Computed values

| compound | symmetry | functional | calculated density [g/cm3] | avg. NN distance r_NN [Å] | length of lattice vector a [Å] | unit cell dimension c [Å] | average distance from the P site to its 6 nearest neighbors [Å] |
|---|---|---|---|---|---|---|---|
| niobium phosphide (Nb5P6) | P6_3/mcm, No. 193 | r²SCAN | 5.771 | 2.506 | 6.081 | 11.69 | 2.602 |